* Si (space group Fd$\bar{3}$m), K interstitial at the (111) CTB, charge state +1: r2SCAN (VASP) (remark: not checked against measurements) segregation energy at the lowest-energy site in the fault (negative = bound) -1.605 eV
* interstitial O in amorphous In-Ga-Zn oxide (In:Ga:Zn = 10:1:1), at a site where it rests at charge 0 as a peroxide ion, with O bonded to Zn at 2.10 Å, In at 2.28 Å, and O bonded to In at 2.18 Å, In at 2.19 Å, In at 2.37 Å: HISS (remark: a learned potential made the glass; not checked against measurements, and a related check on crystals missed; one site in one model; includes a lasting rearrangement of the glass) transition level ε(0/2−) measured down from the CBM 0.92 eV, transition level ε(0/2−) measured from the VBM 2.08 eV
* clean iridium (111) surface, reaction Ru(tmm)(CO)3 → C7H5O3Ru* + H* (by C-H scission; Ru(tmm)(CO)3 = tricarbonyl(trimethylenemethane)ruthenium), surface cell area 1.02 nm²: optB88-vdW//r2SCAN+rVV10 (remark: not checked against measurements) ΔE, separated reactants → adsorbed products -2.57 eV
* clean ruthenium (0001) surface, reaction Hf(OtBu)4 → Hf(OtBu)3* + OtBu* (Hf(OtBu)4 = tetrakis(tert-butoxo)hafnium) at a full inhibitor layer of butylphosphonic acid (bound by BuPO3H2 → PC4H10O3* + ½ H2; 5.7 per nm²), surface cell area 1.57 nm²: rev-vdW-DF2//r2SCAN+rVV10 (remark: not checked against measurements; a surface atom is drawn up, over an unknown barrier; from a constrained structure, not a true saddle; the reference layer relaxed to a lower form) apparent barrier (transition state vs. separated reactants) 6.62 eV, surface reaction barrier starting from the adsorbed state 7.28 eV, change in transition-state energy due to the inhibitor (inhibited − uninhibited, most favorable site on each) 8.28 eV
* trivalent Si center back-bonded to two N atoms and one O atom near the Si(001)/Si$_{4}$O$_{5}$N$_{2}$ interface, 4.1 Å into the amorphous Si4O5N2 from interface 1, total charge 0, reaction: Si-Cl + H2O → Si-OH + HCl: RPBE + transition-state theory with a kT/h prefactor (remark: one path at one site in one model; an end point may not be fully relaxed; not checked against measurements) log10 of the reverse-reaction rate per second with zero-point vibrational energy correction, 125 °C 1.6, log10 of the reverse-reaction rate per second with zero-point vibrational energy correction, 400 °C 6.4
* GaN, substitutional As on the Ga site, neutral charge state: DFT-HSE06 As–N distance to the 3 nearest N neighbors 1.93 Å, stretching force constant between arsenic and each of its 3 nearest nitrogen atoms 9.2 eV/Å², As–N distance (4th nearest N atom) 2.73 Å, bond-stretching force constant k between As and its 4th closest N atom 0.2 eV/Å²
* SiCl$_{4}$ on amorphous SiO$_{2}$ bearing 4.1 nm⁻² F, associative (non-dissociative) adsorption at 0.69 nm⁻²: rev-vdW-DF2//r2SCAN+rVV10 (remark: not checked against measurements; one small patch, and a learned potential made the glass; the surface is metastable, as it has a lower form) E$_{slab}$+ads − E$_{slab}$ − E$_{ads}$,free -0.40 eV
* clean (111) surface of silver, etch step HF(g) → F (on 1 Ag) + H (on 3 Ag) (HF breaking its H-F bond), 1.15 nm² supercell: r2SCAN+rVV10 (remark: not checked against measurements) E(TS) − E(adsorbed state) 1.15 eV, energy of the transition state relative to the isolated reactants 0.94 eV, energy barrier for the back reaction 0.58 eV
* SrZrO$_{3}$ perovskite, (001) film, 0% biaxial epitaxial strain, Pnma, a$_{pc}$ ≤ b$_{pc}$: DFT-PBEsol (remark: the same calculation in r2SCAN+rVV10 missed its lab check; r2SCAN+rVV10 missed a lab check of how strain shifts anatase's soft mode) soft-mode frequency along the a axis 142 cm^-1, soft-mode frequency along the b axis 104 cm^-1, soft-mode frequency along the c axis 142 cm^-1, fractional soft-mode contribution to ε$_{ion}$ along a 0.14, soft-mode share of the b-axis lattice permittivity 0.25, relative contribution of the soft mode to the lattice dielectric constant along c 0.13
* MoO(HCl)(NH$_{2}$)Cl bound to the (001) face of β-Mo$_{2}$N terminated by both molybdenum and nitrogen: rev-vdW-DF2 (remark: some starts fell apart, so it may be short-lived) net adsorbate charge (Bader partitioning of the electron density) -0.86 e, adsorption-induced work function change at a coverage of one adsorbate per 1.08 nm² -0.40 eV, ω$_{max}$ of the adsorbate (harmonic) 3423 cm^-1
* gaseous Sb(SH), name: (sulfanyl)antimony: ωB97X-D3(BJ) vibrational zero-point energy 0.235 eV
* SiBr$_{3}$CH$_{3}$(ads) → SiBr$_{3}$(ads) + CH$_{3}$(ads) on Si-terminated t-MoSi$_{2}$(112): harmonic transition-state theory on r2SCAN+rVV10//rev-vdW-DF2 (remark: the same calculation in rev-vdW-DF2 missed its lab check on barriers) log10 of the forward rate constant in s⁻¹ at 200 °C -5.5, log10 of the forward rate constant in s⁻¹ at 300 °C -2.2, log10 of the forward rate constant in s⁻¹ at 400 °C 0.1, common logarithm of the rate constant of the back reaction in s⁻¹ per site, at 300 °C and unit coverages -13.6, reactive sticking coefficient at 300 °C (log10) -14.6